At the r2SCAN meta-GGA level, the (100) surface of GaI2 in C2 (16.5 Å film) shows an electron affinity χ of 3.8 eV.
At the HSE06 hybrid DFT level, Sn5BiSb4 in I4/mmm (remark: doubtful: it includes the strain energy of another functional's geometry) shows a heat of formation of 0.1 eV per atom.